Computed values

- KCaPrCl6 [P-31c]: r²SCAN+rVV10 electron occupation of the 3p subshell per potassium atom 6.0, DOS-weighted average of E − E_VBM over occupied K 3p states -10.77 eV, electron occupation of the 5d subshell per praseodymium atom 1.6, electron occupation of the 3p subshell per chlorine atom 5.6, DOS-weighted average of E − E_VBM over occupied Cl 3p states -0.91 eV
- KLa9Si6O26 [P3, no. 143]: r²SCAN electron occupation of the 3p subshell per potassium atom 6.0, DOS-weighted average of E − E_VBM over occupied K 3p states -10.64 eV, electron occupation of the 5d subshell per lanthanum atom 1.1, DOS-weighted average of E − E_VBM over occupied La 5d states -2.49 eV, electron occupation of the 4f subshell per lanthanum atom 0.2, DOS-weighted average of E − E_VBM over occupied La 4f states -1.55 eV
- TaMnNiPt [Pmmm]: r²SCAN electron occupation of the 5d subshell per tantalum atom 4.1, tantalum 5d band centre (filled states only, Fermi level at zero) -3.36 eV, electron occupation of the 3d subshell per manganese atom 5.8, manganese 3d band centre (filled states only, Fermi level at zero) -2.53 eV, electron occupation of the 3d subshell per nickel atom 8.8, nickel 3d band centre (filled states only, Fermi level at zero) -2.32 eV
- Co3Ni2 [R-3m, no. 166]: r²SCAN electron occupation of the 3d subshell per cobalt atom 7.8, cobalt 3d band centre (filled states only, Fermi level at zero) -2.85 eV, electron occupation of the 3d subshell per nickel atom 8.8, nickel 3d band centre (filled states only, Fermi level at zero) -2.40 eV
- barium hexafluoroantimonate [P-1, no. 2]: r²SCAN+rVV10 electron occupation of the 2p subshell per fluorine atom 5.6, DOS-weighted average of E − E_VBM over occupied F 2p states -1.41 eV
- CuScW2O8 [P-1, no. 2]: r²SCAN electron occupation of the 3d subshell per copper atom 9.6, DOS-weighted average of E − E_VBM over occupied Cu 3d states -0.90 eV, electron occupation of the 3d subshell per scandium atom 1.1, DOS-weighted average of E − E_VBM over occupied Sc 3d states -5.51 eV, electron occupation of the 5d subshell per tungsten atom 3.1, DOS-weighted average of E − E_VBM over occupied W 5d states -6.60 eV
- C16H14N4O6 [C2/c]: r²SCAN+rVV10 electron occupation of the 2p subshell per carbon atom 2.4, DOS-weighted average of E − E_VBM over occupied C 2p states -6.19 eV, electron occupation of the 1s subshell per hydrogen atom 0.6, DOS-weighted average of E − E_VBM over occupied H 1s states -7.73 eV, electron occupation of the 2p subshell per oxygen atom 4.7, DOS-weighted average of E − E_VBM over occupied O 2p states -4.18 eV
- AlGeTe3 [Cmc21, no. 36]: r²SCAN+rVV10 electron occupation of the 3p subshell per aluminum atom 1.9, electron occupation of the 4s subshell per germanium atom 1.7, germanium 4s band centre (filled states only, Fermi level at zero) -7.65 eV, electron occupation of the 4p subshell per germanium atom 2.3, electron occupation of the 5s subshell per tellurium atom 1.7, tellurium 5s band centre (filled states only, Fermi level at zero) -10.91 eV
- Pd9AuBi2 [P4/mmm, no. 123]: r²SCAN electron occupation of the 4d subshell per palladium atom 9.4, palladium 4d band centre (filled states only, Fermi level at zero) -2.41 eV, electron occupation of the 5d subshell per gold atom 9.7, gold 5d band centre (filled states only, Fermi level at zero) -3.83 eV, electron occupation of the 6s subshell per bismuth atom 1.7, bismuth 6s band centre (filled states only, Fermi level at zero) -11.15 eV
- YScNi2Zn [Imm2, no. 44]: r²SCAN electron occupation of the 4d subshell per yttrium atom 2.5, yttrium 4d band centre (filled states only, Fermi level at zero) -2.32 eV, electron occupation of the 3d subshell per scandium atom 1.9, scandium 3d band centre (filled states only, Fermi level at zero) -1.88 eV, electron occupation of the 3d subshell per nickel atom 8.9, nickel 3d band centre (filled states only, Fermi level at zero) -2.08 eV
- Sr2CuO2I2 [I4/mmm, no. 139]: r²SCAN+U+rVV10 electron occupation of the 3d subshell per copper atom 9.3, DOS-weighted average of E − E_VBM over occupied Cu 3d states -3.67 eV, electron occupation of the 2p subshell per oxygen atom 5.3, DOS-weighted average of E − E_VBM over occupied O 2p states -2.10 eV, electron occupation of the 5p subshell per iodine atom 5.6, DOS-weighted average of E − E_VBM over occupied I 5p states -1.25 eV
- C16H14N4O2S [P-1, no. 2]: r²SCAN+rVV10 electron occupation of the 2p subshell per nitrogen atom 3.1, DOS-weighted average of E − E_VBM over occupied N 2p states -5.01 eV, electron occupation of the 3p subshell per sulfur atom 1.5, DOS-weighted average of E − E_VBM over occupied S 3p states -7.99 eV